First-principles data

According to r2SCAN+rVV10 on rescaled rev-vdW-DF2 geometries, subsurface interstitial Si under the stepped Rh(211) surface (1.4 Si atoms/nm², most stable site 2.15 to 4.3 Å deep) (remark: the same calculation in rev-vdW-DF2 missed its lab check on pure metals; the slab may have a lower magnetic state; metastable, as a structure with a displaced host atom lies over 1 eV lower) has an absorption energy (Si taken from solid Si, negative if exothermic) of 1.69 eV and an energy relative to Si on the surface of 4.08 eV.